At the PBEsol level, ZnSn2MgO4 (space group Pm, No. 6) shows an electron effective mass of 0.43 m_e.
At the r2SCAN level, Na4SeSO8 (space group F222, No. 22) (-1.2% uniaxial strain parallel to [100]) shows an electron effective mass of 0.64 m_e.
At the rSCAN level, CuAu-ordered AlGaAs2 (-1% (001) biaxial strain) shows an electron effective mass of 0.16 m_e.
According to r²SCAN+D3(BJ), PCl3 (space group P63) (remark: doubtful) has an electron effective mass of 1.19 m_e.
At the PBEsol+D3(BJ) level, Ga2BP3 (space group Imm2) (+3% biaxial strain in the (001) plane) shows an electron effective mass of 0.33 m_e.
At the LDA level, perovskite CdCsF3 (-2.4% (001) biaxial strain) shows an electron effective mass of 0.38 m_e.
According to PBEsol, GaInO3 (space group I4/mcm, No. 140) (under 5 GPa pressure) has an electron effective mass of 0.15 m_e.
According to PBE, ilmenite-type MgGeO3 (space group R-3, No. 148) (under 2.5 GPa pressure) (remark: doubtful: the cell isn't fully relaxed) has an electron effective mass of 0.31 m_e.
At the PW91 level, SnCaO2 (space group R3m, No. 160) shows an electron effective mass of 1.50 m_e.
At the PBEsol level, Ga2Al3P2As3 (space group R3m) (+2% uniaxial strain along [1-100]) (remark: doubtful) shows an electron effective mass of 0.13 m_e.
At the optB88-vdW level, CsBr (space group Pm-3m, No. 221) (constrained to the CsI lattice) shows an electron effective mass of 0.34 m_e.
According to SCAN, PdCs2F6 (space group Fm-3m, No. 225) (-1% uniaxial strain parallel to [111]) has an electron effective mass of 3.19 m_e.
At the r2SCAN level, ZrHf2O6 (space group P-3m1, No. 164) (under 15 GPa pressure) shows an electron effective mass of 1.00 m_e.
At the PBE level, Cd2Zn2SSeTe2 (space group Pmm2, No. 25) shows an electron effective mass of 0.07 m_e.
According to r²SCAN+rVV10, ScGe2SbTe5 (space group P3m1, No. 156) has an electron effective mass of 0.22 m_e.
At the LDA level, BiNa2SbO6 (space group R3, No. 146) shows an electron effective mass of 0.69 m_e.
In experiments on MoS2 (P63/mmc), the electron mass is 0.85 m_e (approximate, electron-doped surface layer, density of order 1e13 cm-2, ARPES). According to GFN1-xTB (tight binding), rhombohedral MoS2 (under +1.5% shear between [0001] and [11-20]) (remark: doubtful: it relaxed to a cell whose proportions differ from the given one's by over 8%) has an electron effective mass of 0.79 m_e.
At the RPBE+D3 level, SnGeSi2O8 (space group Cmmm, No. 65) (+1.6% (001) biaxial strain) shows an electron effective mass of 0.28 m_e.
According to r²SCAN+rVV10, SiPS3 (space group Pc) has an electron effective mass of 0.69 m_e.
According to PBEsol+U, MnTiSr2O6 (space group Fm-3m, No. 225) (remark: not the ground state; doubtful) has an electron effective mass of 0.43 m_e.
According to PBE+D3(BJ), ZnPb3O4 (space group P4mm) (-0.5% uniaxial strain along [100]) has an electron effective mass of 0.45 m_e.
According to LAK, HfTiS4 (space group I-4m2) has an electron effective mass of 0.32 m_e.
At the RPBE level, Ba2CsPBr2 (space group P-6m2, No. 187) shows an electron effective mass of 0.46 m_e.
According to mBJ, MgPb4S3Se2 (space group Cm) has an electron effective mass of 0.29 m_e.
At the r2SCAN level, MgCd2ZnO4 (space group P3m1) shows an electron effective mass of 0.17 m_e.
At the PBEsol level, In3AlP4 (space group P-43m, No. 215) shows an electron effective mass of 0.09 m_e.
At the PBE level, Ga3InN4 (space group P-6m2, No. 187) (constrained to the InAl3N4 lattice) shows an electron effective mass of 0.16 m_e.
According to LDA, spinel In2ZnO4 (space group Fd-3m, No. 227) has an electron effective mass of 0.16 m_e.
At the SCAN level, Al2AsSb (space group P3m1, No. 156) shows an electron effective mass of 0.13 m_e.
At the BLYP level, AlCuNF (space group P3m1, No. 156) shows an electron effective mass of 0.51 m_e.
At the PBEsol level, ZnCdMg6O8 (space group P4/mmm, No. 123) (+1% uniaxial strain parallel to [001]) shows an electron effective mass of 0.26 m_e.
Experimentally, AlCuS2 (I-42d) has an electron mass of 0.12 m_e (single crystal, exciton reflectivity analysis). At the LDA level, chalcopyrite AlCuS2 shows an electron effective mass of 0.19 m_e.